Simulation summary

When SiAsH in P21/m is calculated with derived from a calculation of effective masses (r2SCAN on HSE06+D3's structure, without spin-orbit coupling), the ⟨mh*⟩ parallel to the layers (r²SCAN) is 0.40 m0.
We ran derived from a calculation of effective masses (r2SCAN on HSE06+D3's structure, without spin-orbit coupling) on Cd₂P₂Se₆ in R-3, rhombohedral and found that its ⟨mh*⟩ parallel to the layers (r²SCAN) is 0.71 m0.
When GaGeS in R-3m, rhombohedral is calculated with derived from a calculation of effective masses (r2SCAN on HSE06+D3's structure, without spin-orbit coupling), the ⟨mh*⟩ parallel to the layers (r²SCAN) is 0.26 m0.
We ran derived from a calculation of effective masses (r2SCAN on HSE06+D3's structure, without spin-orbit coupling) on 1T-HfS₂ and found that its ⟨mh*⟩ parallel to the layers (r²SCAN) is 2.47 m0.
We ran derived from a calculation of effective masses (r2SCAN on HSE06+D3's structure, without spin-orbit coupling) on tetragonal BiOI and found that its ⟨mh*⟩ parallel to the layers (r²SCAN) is 0.60 m0.
We ran derived from a calculation of effective masses (r2SCAN on HSE06+D3's structure, without spin-orbit coupling) on TlOH in Cmc2₁, orthorhombic and found that its ⟨mh*⟩ parallel to the layers (r²SCAN) is 0.63 m0.